When the reaction Si-O + H2 → Si-H + H-O of one molecule with one Si-O bond in Si36F8O68 model of FSG (SiOF) containing 7 atom % F (at one 1.62 Å bond picked as typical, with the attacked Si bonded to 4 O, and the leaving O to 2 Si at an angle of 150° to the bond) is calculated with transition-state theory on r2SCAN+rVV10 (remark: not checked against measurements; the glass is a bond-switching model; no tunnelling or back reaction), the log₁₀(k_0/s⁻¹) at 900 °C, with the zero-point term absorbed into the prefactor k_0 is 8.6.
When a 3-atom Al cluster on bare NiSi(010), in the setting Pnma, whose b is the shortest axis (lowest form found, including any reaction with the surface) is calculated with RPBE (remark: the same calculation in r2SCAN+rVV10 missed its lab check; may include a change of the surface itself; it reacts with the surface, and a lower structure may well be missing; the thin slab distorts; the surface is metastable, as it has a lower form), the E_b = [n E_adatom/slab − E_cluster/slab − (n − 1) E_slab]/n is -0.11 eV, the per-atom energy with the bulk metal as zero is -0.53 eV and the E_b = (E_slab + n E_atom − E_cluster/slab)/n is 3.69 eV.
We ran RPBE//rev-vdW-DF2 on the reaction CNH2* → NH2* + C* on Si-terminated tetragonal WSi2(112) (remark: the surface itself rearranges) and found that its forward barrier E_a,fwd, referenced to the adsorbed reactant is 1.00 eV.
We ran B3LYP-D4/C-PCM with no outer waters on [CdF(OH)(H2O)3] dissolved in water (distorted trigonal bipyramidal, singlet) (remark: a structure keeps a stray imaginary mode) and found that its cadmium–fluorine bond length is 2.117 Å, its Cd–OH distance is 2.119 Å, its shortest Cd–O(water) distance is 2.391 Å and its greatest cadmium–oxygen bond length to an aqua ligand is 2.448 Å.
We ran rev-vdW-DF2 on the band of the antisymmetric C-H stretch of CH3 bonded to C (2 modes per cell) at the reacting site before the step Et* + H* → C2H6 (earlier: C2H6 dissociates at a bond to H) on Ru(0001) (clean) (1.0 nm² cell) and found that its bond length averaged over the stretching bonds is 1.102 Å.
We ran r2SCAN with semicore states on a Zn atom (bonded to 4 O at 1.91 to 2.26 Å) in amorphous oxide with a metal composition of In:Ga:Zn = 3:1:2 (defect-free, quenched sample 3) (remark: such values missed their lab check; a learned potential made the glass) and found that its C_Q(⁶⁷Zn) is 38.3 MHz.
We ran binary-encounter-Bethe (BEB) theory on Hartree-Fock orbitals with an ωB97M-V threshold on gaseous HfEt (name: ethylhafnium) (remark: not checked against measurements; its ionization threshold is unsure; Hartree-Fock's electronic state may differ from DFT's) and found that its total ionization cross section at an incident electron energy of 50 eV is 12.1 Å², its total ionization cross section at an incident electron energy of 70 eV is 12.0 Å², its total ionization cross section at an incident electron energy of 100 eV is 11.2 Å², its total ionization cross section at an incident electron energy of 200 eV is 8.44 Å², its total ionization cross section at an incident electron energy of 500 eV is 4.79 Å² and its total ionization cross section at an incident electron energy of 1000 eV is 2.87 Å².
We ran HISS on N on O's site in amorphous InGaZnO4 of low density (5.24 g/cm³) (at an O site originally bonded to Ga at 1.84 Å, Ga at 1.84 Å, Zn at 2.04 Å) (remark: a learned potential made the glass; not checked against measurements, and a related check on crystals missed; a single hole may be bound too weakly; one site in one model) and found that its U_eff is 1.07 eV.
When the recoil ejection of F from the surface of F-modified (100) Si (2×1 reconstruction, starting termination of one H per dimer atom, 6.8 F-for-H substitutions per nm²) (kick along the outward normal to the F atom, which has 1 F-Si bond to the surface and is outermost, 1.18 nm² cell at 0 K) is calculated with r2SCAN+rVV10 on r2SCAN geometries (remark: the same calculation in r2SCAN missed its lab check on differences between elements' cohesive energies), the energy to remove a neutral F atom to infinity without relaxation is 5.76 eV.
We ran rev-vdW-DF2//r2SCAN+rVV10 on bis(tert-butylimido)bis(dimethylamido)molybdenum adsorbed on a full inhibitor layer of butanal (bound by butanal → C4H7O* + ½ H2; 5.6 per nm²) on bare TiN(100) (1.78 nm² cell) (remark: not checked against measurements; its electronic state is in doubt) and found that its adsorption energy for molecular (undissociated) adsorption, negative if favourable is -0.59 eV.
When the gas-phase dissociation SiH3(iPr-amd)⁺ (rearranged) → SiH3 + iPr-amd⁺ (rearranged) (iPr-amd: N,N'-diisopropylacetamidinato) is calculated with ωB97M-V//ωB97X-D3(BJ) (remark: not checked against measurements), the energy of dissociation at 0 K is 2.32 eV.
We ran HSE06 on r2SCAN+rVV10 geometries on a stack of two identically oriented SnS2 monolayers arranged as AbC AbC (sites lettered from the bottom, anions in capitals) (remark: not checked against measurements) and found that its valence band maximum at 0.32 of the way from Γ to M relative to the upper vacuum level is -7.374 eV, its layer 1 contribution to the VBM (layers counted from the bottom) is 50 %, its layer 2 contribution to the VBM (layers counted from the bottom) is 50 %, its E_CBM at M w.r.t. the vacuum above the top surface is -4.972 eV, its proportion of the conduction-band-edge state localised in layer 1 from the bottom is 50 % and its proportion of the conduction-band-edge state localised in layer 2 from the bottom is 50 %.
When tetragonal PbTiO3 with a 180° domain wall parallel to (100) (at -2% biaxial strain across the polar axis) is calculated with LDA on r2SCAN+rVV10 geometries (remark: not checked against measurements; may not be converged with the cell's length), the E_a for one-step motion of the whole domain wall, per unit area is 429.9 mJ/m².
When vacancy-mediated migration of manganese in zirconium mononitride (ZrN) (space group Fm-3m) (on N's site, paired with a vacancy of N) is calculated with r2SCAN meta-GGA (remark: not checked against measurements), the binding energy of the solute–vacancy pair (positive values mean binding) is 0.05 eV.
When an adlayer of TiCp on Al-terminated γ-TiAl(110) (1.37 nm² cell) is calculated with rev-vdW-DF2 (remark: not checked against measurements; the program warned about an electronic state), the E_f per adsorbate at 1.5 nm⁻² (average, referenced to Ti(s), CH4(g) and H2(g)) is 3.75 eV.
When DMATMS adsorbed on the bare Mo(110) surface (coverage 0.89 per nm², intact) is calculated with RPA@PBEsol//r2SCAN+rVV10 (remark: not checked against measurements; at best metastable, as a reacted form is lower in r2SCAN+rVV10), the adsorption energy (negative if bound) is -0.88 eV.
We ran r2SCAN ΔSCF on r2SCAN+rVV10 geometries on a surface Al atom (bonded to 6 Al, and to N of the adsorbate; 0.3 Å above the adsorbate-free surface's top heavy atom) beside the adsorbed product of the step SiMe3* → SiMe2* + Me* (earlier: SiMe3(NMe2) dissociates at its bond to NMe2) on Al(111) (clean surface) (coverage 0.91 per nm²) (remark: its lab check passed, but had no case like this; the product may have lower forms) and found that its Al 2p3/2 BE (vs. E_F, one-point calibration to experiment) is 72.95 eV, its Al 2p3/2 BE shift from the substrate signal is 0.30 eV, its initial-state term of ΔE_B(Al 2p3/2) relative to the substrate line is 0.28 eV and its final-state contribution to the Al 2p3/2 core-level shift relative to the substrate peak is 0.02 eV.
We ran r2SCAN + T-matrix and Boltzmann transport on a substitutional lanthanum impurity at the zinc site in wurtzite zinc(II) oxide (charge +1, no free-carrier scattering, averaged over directions) (remark: this method missed its lab check on dopants that give free carriers; the defect's scattering is probably a little low) and found that its k_L (300 K, defect conc. 1e17 cm⁻³) is 48.0 W/m-K, its lattice thermal conductivity (LTC) with 1 × 10^18 defects/cm^3 at room temperature is 46.8 W/m-K, its k_L (300 K, defect conc. 1e19 cm⁻³) is 40.7 W/m-K, its k_ph (300 K, defect conc. 1e20 cm⁻³) is 25.9 W/m-K and its phonon thermal conductivity at room temperature and a defect density of 1 × 10²¹ cm⁻³ is 9.59 W/m-K.
We ran HSE06 hybrid DFT on a substitutional phosphorus impurity at the cadmium site in wurtzite cadmium(II) selenide (space group P63mc) (remark: a further charge may be stable) and found that its maximum stable charge state, q_max is 3 e and its lowest stable net charge is 0.00 e.
When the reaction Cl* + H* → HCl(g) (recombinative desorption) at a threefold atom at the trench's edge and the dimer atom that it bears (Ga-Cl and As-H) on otherwise adsorbate-free β2(2×4) GaAs(001) (2.55 nm² cell) is calculated with r2SCAN+rVV10 (remark: this method missed its lab check on barriers), the activation energy barrier (E_a) is 1.27 eV, the reverse barrier from the adsorbed products is 0.17 eV and the energetic span of the reaction path, desorption included (largest rise from any state to a later one) is 1.43 eV.
When Co(0001) (FM state) with Mo on one Co site 1.9 Å deep is calculated with BEEF-vdW on rescaled rev-vdW-DF2 geometries (remark: the same calculation in rev-vdW-DF2 missed its lab check on pure metals), the Mo-for-Co substitutional energy E_subst (reference states: pure solid Mo, pure ferromagnetic solid Co) is 0.77 eV and the segregation energy E_seg with respect to the same type of site at a depth of 4.0 Å (negative if this site is favoured) is -0.02 eV.
When gaseous CF3OO⁺ (triplet, in loosely held pieces, cation of: trifluoromethylperoxyl radical) is calculated with ωB97X-D3(BJ), the Hirshfeld (stockholder) charge of each F atom is 0.13 e, the Hirshfeld charge on C is 0.51 e, the lowest net atomic charge on O from Hirshfeld population analysis is -0.01 e, the maximum Hirshfeld partial charge among the O atoms is 0.11 e, the Hirshfeld atomic spin population of each F is 0.01 and the Hirshfeld spin on C is 0.02.
When thermal ALD of Al3Ta on Al-terminated Al3Ta(110) from TaCp(CO)4, then AlH3(N(CH3)3) (doses: 10 Pa for 2 s then 100 Pa for 10 s, with 5 s purges) is calculated with a mean-field microkinetic model on RPBE//rev-vdW-DF2 (worse than guessing on published processes) (remark: this model missed its lab check; the model has no sink for the precursor's carbon, so any that stays limits growth; saturation is unsure, as dense layers rebuild the surface; the cycles deposit an excess of the co-reactant's metal; the co-reactant alone keeps depositing its own metal), the net growth per cycle (GPC) of Al at 200 °C is 100 atoms/nm², the net growth per cycle (GPC) of Ta at 200 °C is 0.00 atoms/nm², the net growth per cycle (GPC) of Al at 300 °C is 3500 atoms/nm², the net growth per cycle (GPC) of Ta at 300 °C is 0.00 atoms/nm², the net growth per cycle (GPC) of Al at 400 °C is 24000 atoms/nm² and the net growth per cycle (GPC) of Ta at 400 °C is 0.00 atoms/nm².
When the H2SO4-assisted Si(OH)3-NHSiH3 + H2O reaction (aqueous Si–N cleavage, silicon nitride cluster model) (3 further explicit waters, etchant at 1 mol/L, its parts already together, an alternative to the lowest path found, associative path) is calculated with PBE0-D3(BJ)/SMD//B3LYP-D4 (remark: this method missed its lab check; ωB97M-V's Si-N barriers are far below those from measured etch rates), the activation free energy at 25 °C (largest rise from the reactants or any earlier minimum) is 30.5 kJ mol⁻¹.
When the reaction Ta(NMe2)5 → C10H29N5Ta* + H* (by C-H scission; Ta(NMe2)5 = pentakis(dimethylamido)tantalum) at a full inhibitor layer of acetic acid (bound by AcOH → C2H3O2* + ½ H2; 6.7 per nm²) on bare Cu(111) slab (1.48 nm² cell, gas at 10 Pa) is calculated with transition-state theory on rev-vdW-DF2//r2SCAN+rVV10 (remark: not checked against measurements; a higher saddle may lie on the way; the inhibitors move aside, over an unknown barrier; with estimated vibrations), the Arrhenius activation energy referenced to the adsorbed state at 250 °C is 2.85 eV, the log10 of the rate constant from the adsorbed state in s⁻¹ at 250 °C is -13.3 and the log10 γ (γ = reaction probability per collision) at 250 °C is -29.3.
We ran PBEsol on r2SCAN+rVV10 geometries on a free-standing ZrO2 slab (parent phase: tetragonal P42/nmc, orientation: (110), cation layers: 6) (indexed on a 3.6 × 3.6 × 5.2 Å cell, 2×1 cell, bare, held to its symmetry) (remark: not checked against measurements; keeps its phase only while its symmetry is held) and found that its surface energy γ (mean of both faces) is 1.65 J m-2, its energy with respect to the bulk monoclinic (P21/c) phase is 533.1 meV per cation and its abs. face-to-face vacuum-level offset is 0.00 eV.
We ran HSE06 on r2SCAN+rVV10 geometries on planar-constrained hexagonal h-GaN with 33.3% of the cations replaced by Nd (stress-free, one quasi-random Ga32Nd16N48 cell) (remark: not checked against measurements; 4f levels left out) and found that its valence band edge relative to the wurtzite VBM, with levels aligned at the anions is 0.38 eV and its lowest unoccupied level relative to that of the wurtzite phase, aligned at the anions is -0.07 eV.
When a Si atom (in C4H11NSi; bonded to H and N, and to 2 Ru and Al of the surface) of reacted SiH3(NEt2) (split into C4H11NSi (on Al and Ru) and 2 × H (on Ru)) on bare (110) face of RuAl (coverage 1.00 per nm²) is calculated with r2SCAN+rVV10 (remark: other products may be lower), the d_Si-H is 1.50 Å, the d_Si-N is 1.85 Å, the distance from Si to the nearest surface Ru atom is 2.34 Å, the max. Si-Ru bond length (adsorbate-substrate) is 2.35 Å, the d(Si–Al_surf) is 2.60 Å and the vertical position with respect to the top non-H surface atom prior to adsorption is 1.9 Å.
When the hcp Ru(0001) / 7 atomic planes of Ta-terminated rock-salt TaN(111) / hcp Ru(0001) junction (listed from the bottom up, matched at 4:3:4 surface cells, strained by up to 0.3%, each crystal's close-packed rows turned from the last one's by 30° then 30°) is calculated with LAK + Landauer transport (remark: the same calculation in r2SCAN missed its lab check on sharp joins of pure metals; an idealized interface), the specific resistance is 1.20 fΩ m², the ⟨R⟩, average electron reflection probability is 66.7 % and the area-normalised Landauer conductance, G/A is 0.5559 ×10¹⁵ S/m².
When an N atom (bonded to 4 W of the surface) of adsorbed atomic N on W(110) (clean surface) (coverage 0.88 per nm²) is calculated with r2SCAN ΔSCF on r2SCAN+rVV10 geometries (remark: not checked against measurements), the ΔE_B(N 1s) relative to N bound to 3 H in NH3(g), with the adsorbate-free work function φ added to the Fermi-referenced E_B is -3.92 eV, the initial-state component of the N 1s XPS chemical shift with respect to N coordinated by 3 H in gaseous NH3, after addition of the adsorbate-free substrate's work function is 1.71 eV and the screening contribution to the N 1s binding energy shift with respect to N bound to 3 H in gaseous NH3, with the work function of the adsorbate-free surface added is -5.63 eV.
When the decomposition of chemisorbed or physisorbed AlBrCl3 to surface-bound AlBrCl2 and Cl on Al/Sc-terminated Al3Sc(111) is calculated with harmonic transition-state theory on RPBE//rev-vdW-DF2, the base-10 logarithm of the forward reaction rate constant in s⁻¹ at 200 °C is 8.1, the base-10 logarithm of the forward reaction rate constant in s⁻¹ at 300 °C is 8.9, the base-10 logarithm of the forward reaction rate constant in s⁻¹ at 400 °C is 9.4 and the log10 of the reverse reaction rate per site in s⁻¹ at unit coverages and 300 °C is 3.7.
When an In atom (bonded to 6 O; 3.23 Å from the defect) at an O vacancy holding one H (charge +1; as H on metal; the missing O was bonded to 1 In and 2 Ga; nearest metals Ga at 1.8 Å, In at 2.0 Å, Ga at 2.7 Å, Ga at 3.0 Å and In at 3.2 Å) in a-InGaO (In:Ga = 1:1) is calculated with HSE06 on r2SCAN geometries (remark: such values missed their lab check, which had only other elements; a learned potential made the glass), the quadrupole coupling constant C_Q of ¹¹⁵In is 189 MHz.